DFT results

Within r²SCAN+rVV10, the reaction C=C + NH3 → C(NH2)-CH of one molecule with one C=C bond in amorphous hydrogenated carbon (a-C:H) containing 36 at.% hydrogen (C₉₆H₅₄ model) (at one 1.32 Å bond picked as typical, with the attacked C bonded to 3 C, and the double bond's other C to 3 C at angles of 116° and 126° to the bond, in the product) (remark: the glass is a bond-switching model) is found to have a distance from the attacked C to the double bond's other C of 1.53 Å, a distance from the attacked C to the molecule's N of 1.47 Å, a distance from the molecule's N to the transferred H of 2.03 Å and a distance from the double bond's other C to the transferred H of 1.08 Å.